First-principles data

At the r2SCAN meta-GGA level, the point defect Li(Ru)[0] in RuCa2LiO6 [P2_1/c] (simulation box of 40 atoms) shows a mean radial shift ⟨Δr⟩ of the defect's first neighbours (negative if inward) of 0.090 Å and a largest displacement of a host atom of 0.377 Å.
According to DFT (PBEsol), Ag3Li2Lu [P-3m1] has an E_form of -0.2 eV/atom.
According to DFT (PBEsol), a (100) slab of Al2InZr [I-4m2] (6.0 Å thin film) has a surface formation energy of 1.7 J m-2.
According to r2SCAN+SOC, Sc2S2Se [Immm] (remark: doubtful: it includes the strain energy of another functional's geometry) has an E_form of -2.1 eV/atom.